DFT results

Compound, Space group, Functional, Average distance from the Te site to the atoms in its nearest-neighbour shell [angstrom]
Ga₂AlPTe₃, Cm, r2SCAN, 2.639
C12H16CdN2Te8, C2/m, r²SCAN+D3(BJ), 1.824
Ge₅Te₇, C2/m, r2SCAN, 2.864
C12H8AgN5Te3, C2, r²SCAN+D3(BJ), 2.051
Sc₂Ge₂Te₇, C2/m, r2SCAN, 2.629
CH₄N₂Te, P2₁/c, HSE06+D3, 2.013
Tl₂Te₅, C2/m, r2SCAN, 2.959
NbWTe₅, P2₁/m, r²SCAN+rVV10, 2.834